First-principles data

Formula, Symmetry, Functional, Cell volume per atom [Å³ per atom]
NaGdBr4, "P-1, no. 2", r2SCAN+rVV10, 29.2